Na3Li2NbO4(O2) (C2/c), (111) surface
functional: r2SCAN meta-GGA
remark: may be polar
E_surf: 0.61 J/m²